MgGa2SeSTe2 [P1, no. 1]
functional: MACE-MPA-0 (machine-learned potential)
shear modulus (Hill average): 16.22 GPa
Young's modulus (Hill average): 41.64 GPa
Poisson's ratio (Hill average): 0.283
longitudinal speed of sound in a polycrystal: 3.525 km/s
transverse speed of sound in a polycrystal: 1.938 km/s
elastic Debye temperature: 209.1 K

Ga2Al4P3Bi3 [P-4m2, no. 115]
functional: DFT (PBEsol)
shear modulus (Hill average): 29.59 GPa
Young's modulus (Hill average): 76.02 GPa
elastic constant C11: 102.7 GPa
elastic constant C12: 29.96 GPa
elastic constant C13: 43.81 GPa
elastic constant C33: 89.14 GPa

Ba2SrO3 [Cmcm, no. 63]
functional: DFT (PBEsol)
shear modulus (Hill average): 33.77 GPa
Young's modulus (Hill average): 88.61 GPa
highest zone-centre vibration of the computed cell: 442.7 cm⁻¹
energy of mixing from BaO and SrO in the P63/mmc structure: 14.32 meV/atom
Poisson's ratio (Hill average): 0.312
longitudinal speed of sound in a polycrystal: 4.516 km/s

Ga6As5Sb [P3m1, no. 156]
functional: DFT (PBEsol)
shear modulus (Hill average): 37.92 GPa
Young's modulus (Hill average): 95.07 GPa
elastic constant C11: 118.5 GPa
elastic constant C12: 43.53 GPa
elastic constant C13: 28.50 GPa
elastic constant C33: 141.0 GPa

BaSrPBr [R3m, no. 160]
functional: DFT (PBEsol)
shear modulus (Hill average): 15.20 GPa
Young's modulus (Hill average): 39.00 GPa
elastic constant C11: 54.75 GPa
elastic constant C12: 21.13 GPa
elastic constant C13: 15.38 GPa

Al3P2As [Pmn2_1, no. 31]
functional: GFN1-xTB (tight binding)
shear modulus (Hill average): 34.83 GPa
Young's modulus (Hill average): 89.50 GPa
Poisson's ratio (Hill average): 0.285
Vickers hardness (empirical estimate): 5.259 GPa
longitudinal speed of sound in a polycrystal: 6.420 km/s
transverse speed of sound in a polycrystal: 3.521 km/s

La3YP4 [Pm-3m, no. 221]
functional: DFT (r2SCAN)
shear modulus (Hill average): 50.48 GPa
Young's modulus (Hill average): 124.7 GPa
highest zone-centre vibration of the computed cell: 241.7 cm⁻¹
energy of mixing from LaP and YP in the Fm-3m structure: 37.16 meV/atom
Poisson's ratio (Hill average): 0.235
longitudinal speed of sound in a polycrystal: 5.458 km/s

LaYV2O8 [I-4m2, no. 119]
functional: PET-OMat-S (machine-learned potential)
shear modulus (Hill average): 39.73 GPa
Young's modulus (Hill average): 106.6 GPa
highest zone-centre vibration of the computed cell: 862.2 cm⁻¹
energy of mixing from YVO4 and LaVO4 in the I41/amd structure: 15.22 meV/atom
Poisson's ratio (Hill average): 0.342
longitudinal speed of sound in a polycrystal: 6.192 km/s

ordered Pt2Ge0.5Si0.5 [P4/mmm, no. 123]
functional: MACE-MPA-0 (machine-learned potential)
shear modulus (Hill average): 31.80 GPa
Young's modulus (Hill average): 89.72 GPa
elastic constant C11: 238.4 GPa
elastic constant C12: 173.8 GPa
elastic constant C13: 168.3 GPa
elastic constant C33: 156.5 GPa

Al2In2SnO8 [C2/m, no. 12]
functional: DFT (PBEsol)
shear modulus (Hill average): 61.82 GPa
Young's modulus (Hill average): 162.3 GPa
highest zone-centre vibration of the computed cell: 821.2 cm⁻¹
energy of mixing from In4SnO8 and Al4SnO8 in the C2/m structure: -20.81 meV/atom
Poisson's ratio (Hill average): 0.313
longitudinal speed of sound in a polycrystal: 6.529 km/s

HgCd3SeTe3 [P3m1]
functional: PET-OMat-S (machine-learned potential)
shear modulus (Hill average): 13.69 GPa
Young's modulus (Hill average): 36.40 GPa
elastic constant C11: 55.55 GPa
elastic constant C12: 29.54 GPa
elastic constant C13: 21.91 GPa
elastic constant C33: 62.23 GPa

K2TeI4 [I4/mmm, no. 139]
functional: DFT-LDA
shear modulus (Hill average): 6.53 GPa
Young's modulus (Hill average): 16.92 GPa
elastic constant C11: 37.46 GPa
elastic constant C12: 10.03 GPa
elastic constant C13: 3.94 GPa

VTeCl [C2/m]
functional: rVV10
shear modulus (Hill average): 20.40 GPa
Young's modulus (Hill average): 51.50 GPa
Poisson's ratio (Hill average): 0.263

ordered Sn0.5Ge0.25Si0.25 [P-4m2, no. 115]
functional: DFT (PBEsol)
shear modulus (Hill average): 33.46 GPa
Young's modulus (Hill average): 83.67 GPa
elastic constant C11: 104.6 GPa
elastic constant C12: 23.10 GPa
elastic constant C13: 40.00 GPa
elastic constant C33: 86.92 GPa

ordered MgS0.25Se0.5Te0.25 [P-4m2, no. 115]
functional: DFT-LDA
shear modulus (Hill average): 14.69 GPa
Young's modulus (Hill average): 40.11 GPa
elastic constant C11: 76.50 GPa
elastic constant C12: 32.25 GPa
elastic constant C13: 44.40 GPa

4H-SiC [P63mc], at 7.5 GPa
functional: PET-OMAD-S (machine-learned potential)
shear modulus (Hill average): 180.5 GPa
Young's modulus (Hill average): 434.0 GPa
elastic constant C11: 511.1 GPa
elastic constant C12: 142.0 GPa
elastic constant C13: 75.43 GPa
elastic constant C33: 577.6 GPa
expt.: SiC (4H, P63mc): Young's modulus 480 GPa (single crystal, 298 K, p-type layer, doubly-clamped beams, resonant beam frequency); SiC (4H, P63mc) at ambient pressure: C13 52 GPa (300 K); SiC (hexagonal (4H, 6H), P63mc) at ambient pressure: C11 502 GPa (single crystal, one value given for both 4H and 6H), C12 95 GPa (single crystal, one value given for both 4H and 6H), C33 565 GPa (single crystal, one value given for both 4H and 6H); SiC (α, P63mc) at ambient pressure: shear modulus 177 GPa (ceramic, sintered)

V2Ru3Zn [P4/mmm, no. 123]
functional: PET-OMAD-S (machine-learned potential)
shear modulus (Hill average): 104.8 GPa
Young's modulus (Hill average): 272.9 GPa
elastic constant C11: 378.4 GPa
elastic constant C12: 182.3 GPa
elastic constant C13: 158.6 GPa
elastic constant C33: 325.3 GPa

Hf5Au [Cmmm, no. 65]
functional: PET-MAD-S 1.6 (machine-learned potential)
remark: doubtful: it relaxed to a cell whose proportions differ from the given one's by over 8%
shear modulus (Hill average): 37.82 GPa
Young's modulus (Hill average): 102.3 GPa
Poisson's ratio (Hill average): 0.352
longitudinal speed of sound in a polycrystal: 3.370 km/s
transverse speed of sound in a polycrystal: 1.612 km/s
elastic Debye temperature: 196.5 K

In3PAsSb [P3m1, no. 156]
functional: DFT (PBEsol)
shear modulus (Hill average): 23.28 GPa
Young's modulus (Hill average): 60.86 GPa
elastic constant C11: 86.70 GPa
elastic constant C12: 38.79 GPa
elastic constant C13: 30.95 GPa
elastic constant C33: 99.08 GPa

TaV2Ge6 [C222, no. 21]
functional: PET-OMat-S (machine-learned potential)
shear modulus (Hill average): 88.85 GPa
Young's modulus (Hill average): 220.3 GPa
Poisson's ratio (Hill average): 0.240
longitudinal speed of sound in a polycrystal: 5.494 km/s
transverse speed of sound in a polycrystal: 3.215 km/s
elastic Debye temperature: 426.4 K

K4AuHCl2 [P2/m]
functional: DFT (PBEsol)
shear modulus (Hill average): 8.13 GPa
Young's modulus (Hill average): 20.71 GPa
Poisson's ratio (Hill average): 0.274
longitudinal speed of sound in a polycrystal: 3.005 km/s
transverse speed of sound in a polycrystal: 1.677 km/s

Ta2GeC [R3m, no. 160]
functional: PET-OMat-S (machine-learned potential)
shear modulus (Hill average): 114.8 GPa
Young's modulus (Hill average): 291.8 GPa
elastic constant C11: 330.5 GPa
elastic constant C12: 140.9 GPa
elastic constant C13: 147.7 GPa
elastic constant C33: 375.5 GPa

LaTi2NiPd [I4mm, no. 107]
functional: MACE-MPA-0 (machine-learned potential)
shear modulus (Hill average): 21.46 GPa
Young's modulus (Hill average): 59.66 GPa
elastic constant C11: 124.9 GPa
elastic constant C12: 73.09 GPa
elastic constant C13: 77.62 GPa
elastic constant C33: 107.1 GPa

fluorite-type MgF2
functional: DFT (PBEsol)
shear modulus (Hill average): 39.51 GPa
Young's modulus (Hill average): 106.4 GPa
energy relative to the rutile structure: 137.1 meV/atom
Poisson's ratio (Hill average): 0.347
expt.: MgF2 (P42/mnm): shear modulus 54.7 GPa, Young's modulus 114.37 GPa (polycrystal, hot-pressed), Poisson's ratio 0.27

CaY4 [I4/m, no. 87]
functional: PET-OMAD-S (machine-learned potential)
shear modulus (Hill average): 18.32 GPa
Young's modulus (Hill average): 46.10 GPa
elastic constant C11: 51.95 GPa
elastic constant C12: 18.45 GPa
elastic constant C13: 24.70 GPa
elastic constant C33: 46.86 GPa

Cs4SiCN4 [C2/m, no. 12]
functional: PET-MAD-S 1.6 (machine-learned potential)
shear modulus (Hill average): 6.75 GPa
Young's modulus (Hill average): 18.21 GPa
Poisson's ratio (Hill average): 0.350
longitudinal speed of sound in a polycrystal: 2.744 km/s
transverse speed of sound in a polycrystal: 1.319 km/s
elastic Debye temperature: 147.4 K

Ti4GaIn [P-6m2]
functional: PET-MAD-S 1.6 (machine-learned potential)
shear modulus (Hill average): 52.09 GPa
Young's modulus (Hill average): 135.0 GPa
elastic constant C11: 188.9 GPa
elastic constant C12: 98.90 GPa
elastic constant C13: 52.32 GPa
elastic constant C33: 208.6 GPa

ZrRuFePb [F-43m, no. 216]
functional: SevenNet-0 (machine-learned potential)
shear modulus (Hill average): 17.07 GPa
Young's modulus (Hill average): 49.40 GPa
elastic constant C11: 157.9 GPa
elastic constant C12: 156.0 GPa
elastic constant C44: 52.26 GPa
Poisson's ratio (Hill average): 0.447

Ti6As [P-31m, no. 162]
functional: PET-OMAD-S (machine-learned potential)
shear modulus (Hill average): 31.39 GPa
Young's modulus (Hill average): 85.34 GPa
elastic constant C11: 172.2 GPa
elastic constant C12: 74.25 GPa
elastic constant C13: 63.35 GPa
elastic constant C33: 164.0 GPa

Y2VAu3 [R-3m, no. 166]
functional: PET-OMat-S (machine-learned potential)
shear modulus (Hill average): 28.50 GPa
Young's modulus (Hill average): 76.84 GPa
elastic constant C11: 117.0 GPa
elastic constant C12: 66.44 GPa
elastic constant C13: 58.11 GPa
elastic constant C33: 165.6 GPa

Sr2Sc2Si2O [I4/mmm, no. 139]
functional: DFT (PBEsol)
shear modulus (Hill average): 47.21 GPa
Young's modulus (Hill average): 113.3 GPa
elastic constant C11: 148.1 GPa
elastic constant C12: 52.35 GPa
elastic constant C13: 25.50 GPa
elastic constant C33: 89.41 GPa

CdBeSSe [P3m1, no. 156]
functional: PET-OMat-S (machine-learned potential)
shear modulus (Hill average): 21.83 GPa
Young's modulus (Hill average): 58.26 GPa
elastic constant C11: 81.69 GPa
elastic constant C12: 41.34 GPa
elastic constant C13: 38.01 GPa
elastic constant C33: 143.8 GPa